Simulation summary

formula	symmetry	method	bulk modulus [GPa]
PdPt3Sn4S4	P-1	r²SCAN+rVV10	125
Cd3BeS4	I-42m, No. 121	r2SCAN	68
Na6Zr14N21	P-3, No. 147	r2SCAN	128
Hf4B2AsTe	Pmma, No. 51	r2SCAN	141
KBiS2	Fd-3m, No. 227	r²SCAN+rVV10	48
Pd5InTe2	I4/mmm, No. 139	r2SCAN	49
Ca2Cu6Pt7AuO24	P-1	r2SCAN	211
RbPb2BiSe4	R3m, No. 160	r²SCAN+rVV10	41
PbLa2Sb2Te2Se	P4/nmm	PBEsol	58
BaCa2NTe	P4/mmm	PBEsol	47
KLa2Te3	P-3m1, No. 164	r²SCAN+rVV10	36
YRu2Si2	I4/mmm, No. 139	r2SCAN	160
Lu6Os7Ga16	Fm-3m	r2SCAN	144
Mn5Ge2	Ibam, No. 72	r2SCAN	30
CuMnS2	I-42d, No. 122	r2SCAN	74
NaBa2BiTe	P4/nmm, No. 129	r²SCAN+rVV10	28
Ti5VC3	C2/m, No. 12	r2SCAN	203
LiV6O7	R-3m, No. 166	r2SCAN	169
AgAu2	Immm	r2SCAN	136
K6Bi2O	C2/c, No. 15	r²SCAN+rVV10	15
Cs3NaCd4Te6	F222, No. 22	r²SCAN+rVV10	17
Ag4Mg3TeO8	R-3m, No. 166	r2SCAN	117
Ge4Se7F2	C2	r²SCAN+rVV10	18
Tl4In3AlS8	Cc, No. 9	r²SCAN+rVV10	35